Ga2 La1 Mg1 Pt2 (P$\bar{3}$m1, #164) was studied in r²SCAN, where its volume-normalized absorption cross section of a small nanosphere in water (400–700 nm) equals 22 μm²/μm³ and its volume-normalized absorption cross section of a small nanosphere in water (700–1350 nm) equals 5.5 μm²/μm³.